First-principles data

Task: estimate the DFT-PBEsol result for a neutral Co vacancy in CoPtPdNi in I-4m2 (32-atom cell).
Answer: mean outward displacement of first-shell atoms from the defect site -0.009 Å and greatest distance moved by any host atom 0.060 Å

Task: estimate the DFT-HSE06 result for a slab model of the (110) surface of GaSnBi (thickness ≈ 12 Å, Al substituted for the outermost Ga) (remark: doubtful).
Answer: work function φ 4.1 eV

Experiment gives MgSe (zinc blende, F-43m) a band gap of 4.05 eV (300 K).
Task: estimate the DFT-PBEsol result for MgSe in Cm.
Answer: theoretical energy band gap 2.5 eV

Q: What does DFT (LDA) give for ZrCu4Al in F-43m?
A: The D(E) averaged from about 0.4 eV below to about 0.4 eV above E_F is 0.571 states/eV per atom.

Q: What does DFT (LDA) give for neutral Sn_Y in Mg2YSnN in P4/mmm (30-atom supercell)?
A: The D(E) averaged from about 0.4 eV below to about 0.4 eV above E_F is 0.163 states/eV per atom.

Task: estimate the SevenNet-0 (machine-learned potential) result for ZrCoBC in P4/nmm.
Answer: formation enthalpy -0.6 eV/atom

Task: estimate the DFT-r2SCAN result for a slab model of the (11-20) surface of SrAu2AgAl2 (thickness ≈ 9 Å, Mg substituted for the outermost Ag).
Answer: theoretical energy band gap 0.0 eV

Q: What does r²SCAN+D3(BJ) give for a neutral La interstitial in LaHCl2 in R3m (28-atom cell)?
A: The greatest distance moved by any host atom is 0.470 Å.